Computed values

Sr2AsH (P21/c) by r2SCAN+rVV10 shifted to the HSE06 gap → refractive index at 589 nm (at 3° from c) 2.82, refractive index at 589 nm (along b) 2.83, refractive index at 589 nm (nearly perpendicular to the bc plane) 2.93
Y2NiCu4Ga3 (P-4m2) by r²SCAN → permittivity at 633 nm (ε1) -11, permittivity at 633 nm (ε2) 11
Ag$_{3}$ScLa$_{4}$ (No. 47) by r²SCAN → elastic constant (C44) 8.1 GPa, elastic constant (C55) 21.9 GPa, elastic constant (C66) 26.1 GPa
MoS$_{2}$Br$_{12}$ (No. 12) by r2SCAN+U+rVV10 → energy above hull 53 meV/atom, density 3.44 g/cm³
HfAc$_{2}$Cs$_{2}$Se$_{6}$ (No. 12) by r2SCAN+rVV10 → electrons per atom (filled shells, Se 4p) 4.7, band centre from the valence band top (filled shells, Se 4p) -1.28 eV
BiBaK$_{2}$H (No. 123) by HSE → calculated least direct gap 1.13 eV, calculated band gap with spin-orbit coupling 0.40 eV, calculated least direct gap with spin-orbit coupling 0.55 eV
Cr$_{5}$C$_{2}$ (No. 15) by r²SCAN → log moment slope with log volume 6.97, hydrostatic bulk modulus 163 GPa
Ru$_{5}$NbY$_{2}$Si$_{2}$ (No. 127) by r²SCAN → states at the Fermi level per eV per atom of its element (Y 4d) 0.20, states at the Fermi level per eV per atom of its element (Nb 4d) 0.23, states at the Fermi level per eV per atom of its element (Ru 4d) 0.25, states at the Fermi level per eV per atom of its element (Si 3p) 0.18